With rev-vdW-DF2, we obtain for O2* on NiSi(010) (Ni/Si termination, cell with b < a < c) (remark: some starts fell apart, so it may be short-lived) a shortest bond from adsorbate O to surface Si of 1.71 Å and a O-O bond length within the adsorbate of 1.53 Å. Calculations on OH on Si(100)-(2×1) bearing a NH2–H pair on every dimer in the same-side (non-alternating) arrangement along the row (coverage 0.85 × 10¹⁴ cm⁻², molecular state) with r²SCAN+rVV10 (remark: a bond of the surface opens) yield a shortest bond from adsorbate O to surface Si of 1.63 Å, a shortest hydrogen bond (O-H···N, from the adsorbate's H to the acceptor) of 1.74 Å and a largest change in O-H bond length on adsorption of 0.022 Å. Calculations on adsorbed CH3CH(CH3)OH on Si-terminated C54-TiSi2(111) with rev-vdW-DF2 yield a shortest bond from adsorbate O to surface Si of 2.13 Å, a C-C bond length within the adsorbate of 1.51 Å and a C-O bond length within the adsorbate of 1.48 Å. Calculations on trifluoroacetylacetone (enol) adsorbed on bare CoSi2(111), ending in a Si-Co-Si trilayer (coverage 0.91 × 10¹⁴ cm⁻², molecular state) with vdW-DF2 (remark: distant slab atoms move, so it may depend on the cell's size) yield a shortest bond from adsorbate O to surface Si of 1.74 Å.